First-principles data

C2H12F6N2Si (C2/c), at 3 GPa; HSE06+D3(BJ) (remark: doubtful: this method may have relaxed the cell to another structure than the given one); wavenumber of the lowest-lying optical phonon at the Brillouin zone centre (negative if imaginary): 39.54 1/cm
Sn6AuCu3 (#166); DFT (PBEsol); wavenumber of the lowest-lying optical phonon at the Brillouin zone centre (negative if imaginary): 39.58 1/cm
AgWSr2O6 (#12); PET-MAD-S 1.6 (machine-learned potential); wavenumber of the lowest-lying optical phonon at the Brillouin zone centre (negative if imaginary): 69.82 1/cm
PdK2Se2 (#36); MACE-MPA-0 (machine-learned potential); wavenumber of the lowest-lying optical phonon at the Brillouin zone centre (negative if imaginary): 14.35 1/cm
Pt2NiCu3 (C2/m); PET-OMat-S (machine-learned potential); wavenumber of the lowest-lying optical phonon at the Brillouin zone centre (negative if imaginary): 83.02 1/cm
HfNbMn3Ge4 (Fmm2); MACE-MPA-0 (machine-learned potential); wavenumber of the lowest-lying optical phonon at the Brillouin zone centre (negative if imaginary): 86.27 1/cm
BiSbTe (#62); DFT (PBEsol); wavenumber of the lowest-lying optical phonon at the Brillouin zone centre (negative if imaginary): 20.70 1/cm
ordered Hg0.5Zn0.5Se0.25Te0.75 (#156); PET-OMat-S (machine-learned potential); wavenumber of the lowest-lying optical phonon at the Brillouin zone centre (negative if imaginary): 20.97 1/cm